Computed values

According to r²SCAN, FePSe (space group P2_1/c, No. 14) has a shortest interatomic distance of 2.287 Å.

At the HSE level, sigma-nickel diphosphate (space group P2_1/c, No. 14) (remark: not the ground state) shows a shortest interatomic distance of 1.519 Å.